Simulation summary

Formula	Space group	Case	Functional	Remark	Result
monoclinic O2Zr	P21/c, monoclinic	hafnium–aluminum defect pair (Hf_Zr–Al_Zr), charge -1, atom: Hf with 7 O at 2.04 to 2.25 Å, part of the defect	r²SCAN ΔSCF	such values missed their lab check, which had only other elements; the frozen core may make Hf's shifts 10 to 20% too large	Hf 4f core-level shift with respect to Hf_Zr in the 0 charge state -0.25 eV; initial-state component of the Hf 4f XPS chemical shift, referenced to hafnium substituting for zirconium in the 0 charge state -0.25 eV; final-state screening term in ΔEB(Hf 4f) relative to Hf_Zr(q = 0) 0.00 eV
gas-phase MoBr4 + SiF2 → Mo(SiBrF2)Br3 insertion intermediate	-	triplet, with both the old and the new bonds	PBE0-D3(BJ)//ωB97X-D3(BJ)	not checked against measurements	ΔH_298 with respect to the isolated reactants -80.1 kJ/mol